* Sn(C2O4)(OH)2²⁻ ion in water solution, distorted seesaw, singlet, ligand bound by 2 carboxyl O; ligand, in any protonation state: oxalate: ωB97M-V/SMD//B3LYP-D4 with no outer waters lowest Wiberg bond order from Sn to the ligand's carboxyl O 0.16, highest Wiberg bond order from Sn to the ligand's carboxyl O 0.34, lowest Wiberg bond order from Sn to hydroxide 0.54, highest Wiberg bond order from Sn to hydroxide 0.59